{"compound": "Ru(0001)-(2×2) with 0.25 ML of O in hcp sites", "system": "surface Ru atom (bonded to 9 Ru, and to N of the adsorbate; 1.1 Å below the adsorbate-free surface's top heavy atom) beside reacted SiH2(NHtBu)2 (split into C8H20N2Si (on O and Ru) and 2 × H (on Ru)), 0.57 nm⁻² coverage", "method": "PBEsol ΔSCF on r²SCAN+rVV10 geometries", "remark": "its lab check passed, but had no case like this; other products may be lower", "Ru 3d5/2 binding energy (referenced to the Fermi level, calibrated to one measured line) [eV]": 279.92, "Ru 3d5/2 chemical shift referenced to the substrate's own Ru 3d5/2 line [eV]": -0.08}